First-principles data

Formula	Symmetry	Functional	Result
AlGaV2O8	Cm	HSE06 hybrid DFT	density 4.120 g cm⁻³; average nearest-neighbor distance 1.751 Å; lattice constant a 11.78 Å; lattice constant b 3.600 Å; cell length c 6.511 Å; conventional-cell β 107.5 °
Ca3MgTe4	Pm-3m	r2SCAN meta-GGA	density 4.356 g cm⁻³; average nearest-neighbor distance 3.149 Å; lattice constant a 6.297 Å; mean interatomic distance between calcium and its 6 nearest neighbouring atoms 3.149 Å; mean interatomic distance between magnesium and its 6 nearest neighbouring atoms 3.149 Å